First-principles data

* a-InZnO (In:Zn = 1:1), O atom (bonded to 1 In and 3 Zn at 1.93 to 2.18 Å) (the lower in coupling of 2 such), non-defective cell, melt-quench realization 2: HSE06 on r2SCAN geometries (remark: such values missed their lab check; a learned potential made the glass) ¹⁷O quadrupole coupling C_Q (eQV_zz/h) -2.21 MHz
* amorphous In2O3, O atom (bonded to 4 In; 2.82 Å from the defect) at interstitial H (charge -1; as a hydroxyl; nearest metals In at 2.6 Å, In at 2.7 Å, In at 2.8 Å, In at 2.9 Å and In at 2.9 Å): DFT-r2SCAN (remark: such values missed their lab check; a learned potential made the glass; it may ionize in a larger cell; metals trap two of the electrons, and in HSE06 such forms are almost never as stable as charge +1; includes a lasting rearrangement of the glass) ¹⁷O quadrupole coupling C_Q (eQV_zz/h) -1.61 MHz, electric-field-gradient (EFG) asymmetry η 0.55
* a-In–Ga–Zn–O with cation ratio In:Ga:Zn = 3:2:1, O atom (bonded to 2 In and 1 Zn; 2.77 Å from the defect) at an O vacancy holding one H (charge -1; as H on metal; the missing O was bonded to 3 In and 1 Ga; nearest metals Ga at 2.0 Å, In at 2.3 Å, In at 2.3 Å, In at 2.8 Å and Zn at 3.5 Å): DFT-r2SCAN (remark: such values missed their lab check; a learned potential made the glass; it may ionize in a larger cell; metals trap two of the electrons, and in HSE06 such forms are almost never as stable as charge +1; includes a lasting rearrangement of the glass) ¹⁷O quadrupole coupling C_Q (eQV_zz/h) 5.34 MHz, electric-field-gradient (EFG) asymmetry η 0.34
* amorphous InGaZnO4, O atom (bonded to 2 In and 1 Zn; 2.13 Å from the defect) at interstitial H (charge +1; as a hydroxyl; nearest metals Zn at 2.2 Å, Ga at 2.4 Å, In at 2.7 Å, Ga at 2.8 Å and In at 2.9 Å): HSE06 on r2SCAN geometries (remark: such values missed their lab check; a learned potential made the glass) ¹⁷O quadrupole coupling C_Q (eQV_zz/h) 5.22 MHz